Calculated properties

## ordered CuS$_{0.25}$Te$_{0.75}$ (P4mm), lattice parameters set to Fe$_{4}$STe$_{3}$ values
vdW-DF-cx results
D(E) averaged from about 0.2 eV below to about 0.2 eV above E$_{F}$: 0.548 states/eV per atom

## C3 Nb2 Zr2 (C2/m)
PET-OMat-S (machine-learned potential) results
cell volume per atom: 13.9 A^3/atom

## La3 Mg3 Ni1 Pd2 (P$\bar{6}$2m)
BLYP results
D(E) averaged from about 0.2 eV below to about 0.2 eV above E$_{F}$: 0.791 states/eV per atom

## Ba2SnBi2 (Cmc21)
HSE06 results
computed smallest valence-to-conduction band gap at the same k-point: 0.597 eV

## C$_{12}$H$_{4}$I$_{4}$O$_{2}$S$_{4}$ (P$\bar{1}$), (100) in-plane biaxial strain of +1%
r2SCAN+rVV10 results
remark: doubtful
shortest O–neighbor distance in the first coordination shell: 1.238 angstrom
maximum first-shell bond length around oxygen: 1.238 angstrom

## NbZrSe2Te2 (Cm)
rev-vdW-DF2 results
formation energy: -0.86 eV per atom

## Ag1 Cu1 (P2$_{1}$/m), ε_[001] = -0.75%, uniaxial
MACE-MPA-0 (machine-learned potential) results
cell volume per atom: 15.1 A^3/atom

## Co4PtPd2Ni3 (P4mm), at 20 GPa
r2SCAN results
net spin moment: 1.06 μB per atom